Mg3ZnO4 (Pm-3m), at 5 GPa by PBEsol → lowest zone-centre optic mode frequency (negative when imaginary) 187.0 cm⁻¹, lattice thermal conductivity (κxx + κyy + κzz)/3 at 300 K 29.48 W/m·K, average lattice thermal conductivity of the isotopically pure crystal at 300 K 31.04 W/m·K
Nb4W (I4/m, No. 87), (001)-plane biaxial strain: +1.5% by r2SCAN → lowest zone-centre optic mode frequency (negative when imaginary) 137.4 cm⁻¹
molybdenum phosphide (MoP) (P-6m2, No. 187), [11-20]–[1-100] shear strain: +0.75% by HSE06 → lowest zone-centre optic mode frequency (negative when imaginary) 421.2 cm⁻¹
BaMgPd2Cd2 (P-3m1) by PBEsol → lowest zone-centre optic mode frequency (negative when imaginary) 45.58 cm⁻¹
B5N2P2As (I-4m2, No. 119), pressurized to 7.5 GPa by GFN1-xTB (tight binding) → lowest zone-centre optic mode frequency (negative when imaginary) 170.4 cm⁻¹
SrY2F8 (C2/m, No. 12), -1.5% strain applied along the [001] axis by r2SCAN → lowest zone-centre optic mode frequency (negative when imaginary) 33.46 cm⁻¹, average high-frequency dielectric constant 2.419, polarization-averaged long-wavelength refractive index 1.555
Ag2ZnSiO4 (Pc, No. 7) by HSE06 → lowest zone-centre optic mode frequency (negative when imaginary) 45.87 cm⁻¹
TiIrGe (P-6m2, No. 187), -0.75% strain applied along the [0001] axis by PBEsol → lowest zone-centre optic mode frequency (negative when imaginary) 109.1 cm⁻¹